GGA-PBEsol gives a substitutional Ge impurity at the In site (site 2 of 2) in AlGa₃In₂N₆ (Cm, #8) (1 in 6) a ΔE_sub of 0.26 eV. PBE+D3(BJ) gives a substitutional As impurity at the Te site in InTe (indium monotelluride) (P6₃/mmc, #194) (1 in 16) (remark: doubtful) a ΔE_sub of 0.84 eV. r²SCAN predicts that a substitutional B impurity at the N site (site 1 of 3) in Ti₆CN₅ (P1̄, #2) (1 in 10) has a ΔE_sub of 2.68 eV. TPSS predicts that a substitutional O impurity at the S site in ZrSiS (zirconium silicon sulfide) (P4/nmm, #129) (1 in 8) (remark: doubtful: it includes the strain energy of another functional's geometry) has a ΔE_sub of -0.89 eV. LDA predicts that Te substituting for Sb in GaAlAsSb (P3m1) (under -2% of biaxial strain in the (0001) plane (on the ordered crystal's own axes), 1 in 9) (remark: doubtful) has a ΔE_sub of 0.20 eV. r²SCAN predicts that a substitutional N impurity at the C site (site 4 of 6) in MoSiC₂ (P3m1, #156) (1 in 24) (remark: doubtful: it includes the strain energy of another functional's geometry) has a ΔE_sub of -1.51 eV. GGA-PBEsol gives a substitutional Zn impurity at the Co site in cobalt aluminate spinel (1 in 4) a ΔE_sub of -2.10 eV. r²SCAN gives a substitutional O impurity at the N site (site 1 of 3) in Ti₄ZrN₅ (R3̄m, #166) (1 in 20) a ΔE_sub of -1.67 eV. PBE+D3 predicts that Bi substituting for Se (site 1 of 3) in Sb2As2Se3Te3 (Cm) (1 in 9) (remark: doubtful: it includes the strain energy of another functional's geometry) has a ΔE_sub of 1.44 eV. GGA-PBE predicts that a substitutional F impurity at the O site (site 1 of 3) in β-gallium(III) oxide (C2/m, #12) (1 in 18) has a ΔE_sub of 0.88 eV. PET-OMat-S (machine-learned potential) predicts that a substitutional Se impurity at the As site (site 6 of 7) in Al₃Ga₄As₇ (P1, #1) (1 in 14) has a ΔE_sub of -0.16 eV. GGA-PBEsol predicts that Sn substituting for Mo in VMoN2 (P-6m2) (1 in 8) has a ΔE_sub of 4.83 eV.